Task: estimate the r2SCAN + SOC result for valence-band holes in ordered Hf₀.₅Zr₀.₅O₂ (P2₁).
Answer: thermopower S with 1e+18 carriers/cm³ at 900 K 831 μV K⁻¹, thermopower S with 1e+19 carriers/cm³ at 900 K 633 μV K⁻¹, thermopower S with 1e+20 carriers/cm³ at 900 K 436 μV K⁻¹ and thermopower S with 1e+21 carriers/cm³ at 900 K 246 μV K⁻¹

Q: What does HSE06 + SOC give for conduction electrons in Nb₂Mg₂O₇ (P1̄)?
A: The thermopower S with 1e+18 carriers/cm³ at 900 K is -796 μV K⁻¹, the thermopower S with 1e+19 carriers/cm³ at 900 K is -598 μV K⁻¹, the thermopower S with 1e+20 carriers/cm³ at 900 K is -399 μV K⁻¹ and the thermopower S with 1e+21 carriers/cm³ at 900 K is -201 μV K⁻¹.

Q: What does HSE06 + SOC give for electrons in Na2(NH3)2B12H12 (P-3m1)?
A: The thermopower S with 1e+18 carriers/cm³ at 900 K is -544 μV K⁻¹, the thermopower S with 1e+19 carriers/cm³ at 900 K is -348 μV K⁻¹ and the thermopower S with 1e+20 carriers/cm³ at 900 K is -164 μV K⁻¹.

Q: What does r2SCAN + SOC give for conduction electrons in copper aluminium ditelluride (Pm) (remark: The undoped crystal's own electrons and holes change the coefficient by 10 μV/K or more up to 10¹⁸ per cm³ at 900 K, and the second set's often at heavier doping and lower temperature too. Those values hang on the gap, and on giving electrons and holes the same relaxation time. r2SCAN usually makes a gap too narrow. HSE06 gives these bands a gap of 1.30 eV)?
A: The thermopower S with 1e+18 carriers/cm³ at 900 K is -593 μV K⁻¹, the thermopower S with 1e+19 carriers/cm³ at 900 K is -437 μV K⁻¹, the thermopower S with 1e+20 carriers/cm³ at 900 K is -248 μV K⁻¹ and the thermopower S with 1e+21 carriers/cm³ at 900 K is -109 μV K⁻¹.

Task: estimate the HSE06 + SOC result for valence-band holes in t-barium tin tetrafluoride.
Answer: thermopower S with 1e+18 carriers/cm³ at 900 K 818 μV K⁻¹, thermopower S with 1e+19 carriers/cm³ at 900 K 619 μV K⁻¹, thermopower S with 1e+20 carriers/cm³ at 900 K 421 μV K⁻¹ and thermopower S with 1e+21 carriers/cm³ at 900 K 221 μV K⁻¹

Q: What does HSE06 + SOC give for conduction electrons in ZnAg₂SiO₄ (I4̄)?
A: The thermopower S with 1e+18 carriers/cm³ at 900 K is -506 μV K⁻¹, the thermopower S with 1e+19 carriers/cm³ at 900 K is -310 μV K⁻¹ and the thermopower S with 1e+20 carriers/cm³ at 900 K is -134 μV K⁻¹.

Task: estimate the r2SCAN + SOC result for conduction electrons in platinum(IV) selenide (R3̄m) (remark: The undoped crystal's own electrons and holes change the coefficient by 10 μV/K or more up to 10¹⁸ per cm³ at 300 K, up to 10²⁰ at 600 K and up to 10²⁰ at 900 K, and the second set's often at heavier doping and lower temperature too. Those values hang on the gap, and on giving electrons and holes the same relaxation time. r2SCAN usually makes a gap too narrow. HSE06 gives these bands a gap of 0.46 eV).
Answer: thermopower S with 1e+18 carriers/cm³ at 900 K -132 μV K⁻¹, thermopower S with 1e+19 carriers/cm³ at 900 K -144 μV K⁻¹, thermopower S with 1e+20 carriers/cm³ at 900 K -219 μV K⁻¹ and thermopower S with 1e+21 carriers/cm³ at 900 K -153 μV K⁻¹

Task: estimate the HSE06 + SOC result for holes in SiP (R-3m).
Answer: thermopower S with 1e+18 carriers/cm³ at 900 K 544 μV K⁻¹, thermopower S with 1e+19 carriers/cm³ at 900 K 376 μV K⁻¹ and thermopower S with 1e+20 carriers/cm³ at 900 K 186 μV K⁻¹